r²SCAN gives a H_{i}-Al_{Si} pair in 4H-carborundum (4H structure, charge state 0, at the silicon site coordinated by 4 carbon atoms at 1.88 to 1.89 Å) (remark: such values missed their lab check) an initial-state C 1s core-level binding-energy shift relative to the perfect crystal, averaged over 2 atoms 3.2 Å from the defect center of 0.08 eV, a C 1s binding energy shift relative to defect-free bulk in the initial-state approximation (single atom 3.5 Å from the defect centre) of 0.23 eV, an initial-state Si 2p core-level binding-energy shift relative to the perfect crystal, averaged over 2 atoms 3.5 Å from the defect center of -0.04 eV, a C 1s binding energy shift relative to defect-free bulk in the initial-state approximation (single atom 4.5 Å from the defect centre) of 0.12 eV and a Si 2p binding energy shift relative to defect-free bulk in the initial-state approximation (single atom 5.4 Å from the defect centre) of 0.12 eV.

r²SCAN predicts that an O_{C}-Be_{C} pair in cubic diamond (carbon) (q = -2) (remark: such values missed their lab check; one k-point can split like atoms by about 0.3 eV) has an initial-state C 1s core-level binding-energy shift relative to the perfect crystal, averaged over 2 atoms 2.7 Å from the defect center of -1.68 eV, an average initial-state C 1s core-level shift (CLS, binding-energy scale) from pristine bulk for 2 atoms in the shell 2.8 Å from the defect center, lower in value of the shell's 2 environments of -2.15 eV, a mean C 1s BE shift vs. defect-free bulk in the initial-state approximation (2 atoms 2.8 Å from the defect centre, higher-valued of 2 groups at this distance) of -2.02 eV and an initial-state C 1s core-level binding-energy shift relative to the perfect crystal, averaged over 2 atoms 3.1 Å from the defect center of -0.98 eV.